crystal	space group	method	remark	excess enthalpy over a mechanical mixture of R3 Ca2ZrPbO6 and R3 Sr2ZrPbO6 [meV/atom]
SrCaZrPbO6	R3	HSE06	doubtful: it includes the strain energy of another functional's geometry	10.09